Computed values

(H3O)2UF6 [#12]
functional: r2SCAN+rVV10
net magnetization: 0.14 T

weberite-type Sm3TaO7 [#63]
functional: r2SCAN shifted to the HSE06 gap
long-wavelength index of refraction: 2.02
optical permittivity ε_opt: 4.08
real part of the complex refractive index at 589 nm: 2.06
Δn (long-wavelength limit): 0.046
birefringence at 589 nm: 0.052
Abbe no.: 39

hexagonal BaZrSe3 [#194]
functional: r2SCAN+rVV10
calculated electronic band gap: 0.00 eV

MgGaBi2 [P4/mmm]
functional: r2SCAN+rVV10
4s orbital population per Ga atom (occupied states): 1.7
centroid of the occupied Ga 4s PDOS (EF = 0): -4.96 eV
4p orbital population per Ga atom (occupied states): 1.7
6s orbital population per Bi atom (occupied states): 1.9
centroid of the occupied Bi 6s PDOS (EF = 0): -10.86 eV
6p orbital population per Bi atom (occupied states): 3.4

Dy2B4C [#71]
functional: r²SCAN
real part of the relative permittivity at 633 nm: -2.0
imaginary part of the dielectric function at 633 nm: 12

La3CoSn [#2]
functional: r²SCAN
calculated electronic band gap: 0.00 eV

MgMn2Se4 [#227]
functional: r²SCAN
V/N: 22.8 Å³/atom

HfHCl3 [#46]
functional: r2SCAN+rVV10
electron band mass: 1.90 mₑ

YSc2AuC [#123]
functional: r²SCAN
resistivity × MFP, worst axis: 40.3 ×10⁻¹⁶ Ω m²

MnBrCl2 [#12]
functional: r2SCAN+U+rVV10
electron band mass: 2.20 mₑ

SiO2 [#51]
functional: r²SCAN
mean Si Bader volume: 2.7 Å^3
mean O Bader volume: 18.5 Å^3

Li3PS4 [Pmn21]
functional: r²SCAN
modulus of rigidity: 14.7 GPa
Young's modulus (Y): 38.4 GPa
ν: 0.31
crystal density: 1.90 g/cm³
K: 33.6 GPa
AU: 0.15
expt.: Li3PS4 (amorphous): Young's modulus 23 GPa (75Li2S-25P2S5 glass, approximate, ultrasonic velocities)

Y7Rh20B14 [#69]
functional: r²SCAN
V/N: 13.2 Å³/atom

Tl2AgNp3O12 [#166]
functional: r²SCAN
V/N: 16.6 Å³/atom

LaPtAu [C2/m]
functional: r²SCAN
mean La Bader volume: 20.7 Å^3
mean Pt Bader volume: 23.9 Å^3
mean Au Bader volume: 24.0 Å^3

Y6As5P [#12]
functional: r²SCAN
L*: 66
a* coordinate in CIELAB color space: 1
yellowness (b*): 0.00
CIELAB chroma: 2

Ba5Si2N6 [#15]
functional: r²SCAN
m*_DOS (electrons): 0.59 mₑ
conduction band effective density of states Nc at 300 K: 1.1e+19 cm⁻³
energy separation to the next conduction band: 0.31 eV
hole effective mass: 2.2 mₑ
density-of-states mass md* for holes: 3.8 mₑ
VB effective density of states at 300 K: 1.9e+20 cm⁻³

RbMnOsO6 [#149]
functional: r²SCAN
electron band mass: 7.20 mₑ

TiCoBeGa [#216]
functional: r²SCAN
m*_DOS (electrons): 5.1 mₑ
conduction band effective density of states Nc at 300 K: 2.9e+20 cm⁻³
energy separation to the next conduction band: 1.03 eV
hole effective mass: 1.1 mₑ
density-of-states mass md* for holes: 5.0 mₑ
VB effective density of states at 300 K: 2.8e+20 cm⁻³

MnPO4 [C2/c]
functional: HSE
calculated electronic band gap: 2.74 eV

YMg4Pt15 [P4/mmm]
functional: r²SCAN
4d orbital population per Y atom (occupied states): 2.3
centroid of the occupied Y 4d PDOS (EF = 0): -3.44 eV
5d orbital population per Pt atom (occupied states): 9.0
centroid of the occupied Pt 5d PDOS (EF = 0): -3.26 eV

Cu2Fe5(PO4)6 [#2]
functional: r2SCAN+U shifted to the HSE06 gap
long-wavelength index of refraction: 1.92
optical permittivity ε_opt: 3.68
real part of the complex refractive index at 589 nm: 1.92
Δn (long-wavelength limit): 0.116
birefringence at 589 nm: 0.221
energy at which direct absorption first reaches 1 per micrometre: 1.61 eV

MnNiCuAl [#216]
functional: r²SCAN
net magnetization: 0.96 T
spin polarization at EF: -22 %

Y5Sn3P [#193]
functional: r²SCAN
3p orbital population per P atom (occupied states): 3.8
centroid of the occupied P 3p PDOS (EF = 0): -2.84 eV

YPdBC [#129]
functional: r²SCAN
average net Bader charge per Y atom: 1.92 e
average net Bader charge per Pd atom: -0.40 e
average net Bader charge per B atom: 0.82 e
average net Bader charge per C atom: -2.34 e

NaCu(SO4)F [#15]
functional: r²SCAN
electron band mass: 34.00 mₑ

LaMgIr [#189]
functional: r²SCAN
L*: 78
a* coordinate in CIELAB color space: -1
yellowness (b*): 0.00
CIELAB chroma: 1

Ba8Sb5Te [I-4]
functional: r2SCAN+rVV10
remark: metallic, and in good metals electrons carry most of the heat
Pugh's ratio B/G: 1.79
longitudinal acoustic velocity: 3.17 km/s
speed of sound (transverse waves): 1.79 km/s
average sound velocity: 1.99 km/s
characteristic Debye temperature Θ: 173 K
glass limit of κ_lat: 0.32 W/mK

Ca5MnO6 [C2/m]
functional: r2SCAN+U
mean Ca Bader volume: 11.4 Å^3
mean Mn Bader volume: 11.1 Å^3
mean O Bader volume: 15.2 Å^3

TaMnFeSi [F-43m]
functional: r2SCAN + SOC
SOC-induced split-off energy of the valence band: 0.053 eV
spin-orbit-induced spin splitting in the valence band: 0.00 meV
spin-orbit-induced spin splitting in the conduction band: 0.00 meV
coefficient α of the linear-in-k spin splitting in the conduction band: 0.06 eV Å

LiCeOS [#129]
functional: r2SCAN shifted to the HSE06 gap
long-wavelength index of refraction: 2.04
optical permittivity ε_opt: 4.18
real part of the complex refractive index at 589 nm: 2.09
Δn (long-wavelength limit): 0.053
birefringence at 589 nm: 0.062
Abbe no.: 28

SrAu(SeO3)2 [#15]
functional: r²SCAN
C46: 5.3 GPa